Simulation summary

* Pt2KS3 in R-3m: LDA (VWN) computed band gap 1.13 eV
* TiSiGe in C2/m, biaxially strained by +2.4% in the (001) plane, cell otherwise fixed: PBEsol computed band gap 0.00 eV
* MoCr2CN2 in Amm2, P = 6 GPa: PBE computed band gap 0.00 eV
* AgPd3 in I4/mmm: r2SCAN computed band gap 0.00 eV